| crystal | symmetry | system | theory | remark | result |
|---|---|---|---|---|---|
| PbCdMg2 | Pmm2, #25 | (100) biaxial strain, ε∥ = -3%, ε⊥ = 0 | PBE | - | mean in-plane stress, positive in tension -3.215 GPa |
| GaInSTe | Fmmm, #69 | pressure: 2 GPa | r2SCAN | doubtful: the k-mesh, or the interpolation on it, may be too coarse | longest distance from Ga to its first shell of neighbours 3.894 Å; change in volume -6.505 % |
| SnAl2BaO6 | P4/mmm, #123 | - | SevenNet-l3i5 (machine-learned potential) | without LO-TO splitting | top optical phonon 826 cm⁻¹ |
| Zn6P3BrCl2 | P31m, #157 | - | PBE+D3(BJ) | - | lattice constant a 6.863 Å; lattice constant c 6.653 Å; density 3.892 g/cm³; mean distance to the nearest neighbour 2.346 Å |
| NiCoRuSi6 | I4mm, #107 | pressure: 4.5 GPa | SevenNet-0 (machine-learned potential) | - | volume 13 Å³ per atom |
| Sn3S2Se | Immm, #71 | (100) in-plane biaxial strain of -1% | PET-OMAD-S (machine-learned potential) | - | volume 24 Å³ per atom |
| zinc-blende SiGe | - | (001) in-plane biaxial strain of +0.75% | WC | doubtful: the result may have an error that comes from the set-up or the analysis | mean electron mass 0.28 electron masses |
| SnGeSi14 | P-4m2, #115 | - | SevenNet-l3i5 (machine-learned potential) | without LO-TO splitting | top optical phonon 444 cm⁻¹ |
| Zn2SO4 | P2/c | - | PBE+D3(BJ) | - | hole mass (harmonic mean over directions) 0.675 m_e; shear modulus (Hill average) 22.69 GPa; Young's modulus (Hill average) 59.43 GPa |
| Hg6CdSe2Te5 | R3m, #160 | - | PBE | - | lattice constant a 4.631 Å; lattice constant c 79.24 Å; density 7.148 g/cm³; mean distance to the nearest neighbour 2.806 Å |
| SnCdPtCa | Amm2, #38 | (010) in-plane biaxial strain of +1.5% | MACE-MPA-0 (machine-learned potential) | - | energy relative to the unstrained cell 2.209 meV/atom; mean in-plane stress, positive in tension 1.001 GPa |
| CaSrSi | Pnma, #62 | (001) in-plane biaxial strain of +1% | PBEsol | - | hole mass (harmonic mean over directions) 0.455 m_e; energy relative to the unstrained cell 1.086 meV/atom; mean in-plane stress, positive in tension 0.622 GPa |